When Li4OsO5 (I4/m) is calculated with r2SCAN, the maximum magnetic moment on an individual atom is 0.74 Bohr magnetons, the saturation magnetisation μ_0M_s is 0.00 T and the energy by which FM order is favored over the best competing order is -135 meV per magnetic atom.
We ran r²SCAN+rVV10, with independent particles on GdPdSi3 (I4mm, No. 107) and found that its optical constant k of the film at 193 nm is 2.15 and its film refractive index at 193 nm is 1.49.
When Ag2GaAlTe4 (I-4) is calculated with HSE06, the HSE06 maximum zone-center phonon frequency without the non-analytical term correction is 305 cm⁻¹, the dS/dΩ of the strongest Raman line within 150–450 cm⁻¹ (HSE06) is 44.8 10⁻⁹ per cm and steradian, the total Raman scattering efficiency in the 150–450 cm⁻¹ range (HSE06, LO modes excluded) is 91.3 10⁻⁹ per cm and steradian, the area of the most intense Raman band in the 150–450 cm⁻¹ range as a percentage of the full-spectrum area (HSE06) is 1 % and the position of the strongest Raman peak between 150 and 450 cm⁻¹ (HSE06) is 200 cm⁻¹.
We ran HSE06 on Sb2O(SO4)2 (P41212, No. 92) and found that its electronic dielectric constant is 2.90, its frequency of the lowest Γ-point optical mode is 24 cm⁻¹ and its maximum zone-center phonon frequency with LO-TO splitting is 1278 cm⁻¹.
We ran Boltzmann equation in r²SCAN+rVV10 on Y3AlSe6 (Cmc21, No. 36) and found that its proportion of κL due to wave-like phonon tunnelling at 300 K (Boltzmann equation, r2SCAN) is 8.70 %, its lattice thermal conductivity anisotropy κ_max/κ_min at 300 K (dispersion-corrected r2SCAN) is 1.38, its minimum over directions of the lattice thermal conductivity (LTC) at 300 K using r²SCAN with a dispersion correction is 2.00 W/m-K, its mean fractional phonon linewidth ⟨Γ/ω⟩ at T = 300 K from vdW-corrected r²SCAN is 1.3 % and its average lattice thermal conductivity at 300 K from the Boltzmann transport equation with r2SCAN is 2.48 W/m-K.
We ran isotropic Eliashberg theory in r²SCAN on In4As3Se (I-42m) and found that its superconducting transition temperature from isotropic Eliashberg theory is 0.0 K.
When GaGeO3 (P-31m) is calculated with r²SCANh, the calculated direct band gap is 4.03 eV, the calculated SOC-corrected band gap is 3.92 eV, the volumetric mass density is 5.13 g/cm3 and the signed distance to the hull of all other phases (positive above) is 46 meV per atom.
When CaFe2O4-type CaCo2O4 is calculated with r2SCAN, the orientationally averaged coefficient of linear thermal expansion αL at 300 K from fully quasiharmonic r²SCAN calculations is 7.3 10⁻⁶/K and the percentage of the positive CTE contribution offset by negative-Grüneisen modes at 300 K (r2SCAN) is 0.00 %.
When Zr2AlSi (Amm2, No. 38) is calculated with anisotropic Eliashberg theory in r²SCAN, the anisotropic Eliashberg Tc (r2SCAN) is 0.0 K.
When chalcopyrite BeSnAs2 (I-42d, No. 122) is calculated with Boltzmann equation in r²SCAN+rVV10, the proportion of κL due to wave-like phonon tunnelling at 300 K (Boltzmann equation, r2SCAN) is 0.43 %, the lattice thermal conductivity anisotropy ratio κ_max/κ_min at 300 K (BTE, r2SCAN) is 1.16, the lowest directional κL at 300 K (r2SCAN, phonon BTE) is 22.74 W/m-K, the mean relative phonon linewidth at 300 K (BTE, r2SCAN) is 0.28 % and the direction-averaged lattice thermal conductivity κL at 300 K from dispersion-corrected r2SCAN is 25.1 W/m-K.
We ran r²SCAN, with independent particles on FeRh5Ga4 (P4/mmm) and found that its optical constant k of the film at 365 nm is 2.74 and its film refractive index at 365 nm is 2.55.
When CdBe3S4 (R3m, No. 160) is calculated with r2SCAN, the formation energy is -1.00 eV atom⁻¹.